{"formula": "monoclinic SrBi2O4", "sg": "C2/m", "case": "point defect Ba_Sr, site fraction 1/4", "xc": "HSE06+D3(BJ)", "calculated maximum bandgap in the neighbourhood of the Fermi energy [eV]": 3.711, "calculated highest occupied to lowest unoccupied eigenvalue gap [eV]": 3.711}
{"formula": "orthorhombic Sc2S3 (scandium(III) sulfide)", "sg": "Fddd", "case": "point defect Ta_Sc (site 2 of 2), 6.25% Ta-doped", "xc": "rev-vdW-DF2", "calculated maximum bandgap in the neighbourhood of the Fermi energy [eV]": 0.713, "calculated highest occupied to lowest unoccupied eigenvalue gap [eV]": 0.000, "lab value": "undoped Sc2S3 (Fddd): band gap = 2.8 eV"}